Computed values

1. Ta3Si2 (space group P4/mbm): HSE06 density of states N(E) averaged over approximately E<sub>F</sub> ± 0.4 eV 0.408 states/eV per atom
2. Fe<sub>5</sub>Si<sub>3</sub> (space group #229): mBEEF (remark: doubtful: it includes the strain energy of another functional's geometry) ΔE<sub>f</sub> -0.35 eV/atom; vs observed: Fe5Si3 (P63/mcm): formation enthalpy -245 kJ/mol (298 K)
3. Cu<sub>10</sub>Ni<sub>3</sub>Co<sub>3</sub> (space group #65): PET-OMat-S (machine-learned potential) speed of sound (shear waves, polycrystal) 2.540 km s⁻¹, θ<sub>D</sub> from elastic constants 376.7 K
4. Fr2HgF2Cl2 (space group I4/mmm), (100) surface, 12.4 Å film: HSE06 electron affinity χ 2.78 eV
5. (010)-oriented ZnPtSr surface (space group #62), thickness t = 6.7 Å: HSE03+SOC density of states N(E) averaged over approximately E<sub>F</sub> ± 0.2 eV 0.335 states/eV per atom
6. ordered In<sub>2</sub>Se<sub>0.75</sub>S<sub>0.25</sub> (space group #8): PBEsol mass density 6.468 g/cm^3, average nearest-neighbour interatomic distance 2.819 Å, lattice parameter along the a axis 8.050 Å, unit-cell parameter b 11.95 Å, c-axis lattice parameter 6.652 Å, β angle of the conventional unit cell 107.6 degrees
7. (110)-oriented MnTa surface (space group #221), thickness t = 8.6 Å: r2SCAN+rVV10 surface formation energy 3.27 J m⁻²
8. BiSmO<sub>2</sub>Br<sub>2</sub> (space group #99): PBEsol net magnetic moment μ 0.83 μB/atom
9. FrSnBr3 (space group Pm-3m), neutral Br vacancy, 35-atom cell, from the pure elements: PBEsol (remark: doubtful) E<sub>form</sub> 2.74 eV
10. ordered InP<sub>0.5</sub>As<sub>0.5</sub> (space group #187): r2SCAN volume per atom 22.2 Å³ per atom
11. IrCuZnGa (space group I-4m2), (100) surface, 9.5 Å film: r2SCAN work function Φ 4.53 eV
12. Mo<sub>5</sub>VTi<sub>2</sub> (space group #139), substitutional niobium impurity at the vanadium site (Nb<sub>V</sub>), 1 of 4 replaced: LDA density of states N(E) averaged over approximately E<sub>F</sub> ± 0.4 eV 1.025 states/eV per atom